With DFT-r2SCAN, we obtain for monoclinic Pd8Fe3 (C2/m) a longitudinal speed of sound in a polycrystal of 4.971 km/s, a transverse speed of sound in a polycrystal of 2.391 km/s and an elastic Debye temperature of 329.4 K.